## Sr2EuSe3 (strontium europium selenide) (space group P-3m1, trigonal)
r2SCAN+rVV10 results
permittivity at 633 nm (ε1): 5.3
permittivity at 633 nm (ε2): 0.80